hexagonal ordered W₀.₂₅Mo₀.₇₅Se₂ (P6̄m2), point defect Sb_W, 1 in 4 by r²SCAN+D3(BJ) → calculated HOMO-LUMO gap 0.000 eV
(010) C54 titanium digermanide surface, 8.5 Å film by r2SCAN meta-GGA → DOS within ~0.2 eV of E_F 0.483 states/eV per atom